First-principles data

Sr5CdO6 (C2/m) / DFT-PBEsol / shear modulus (Hill average): 51.45 GPa / Young's modulus (Hill average): 131.4 GPa / Poisson's ratio (Hill average): 0.277 / longitudinal speed of sound in a polycrystal: 5.481 km/s / transverse speed of sound in a polycrystal: 3.042 km/s
ZrTi<sub>2</sub>B<sub>6</sub> (R-3m) / DFT-PBEsol / volume: 9.0 Å³ per atom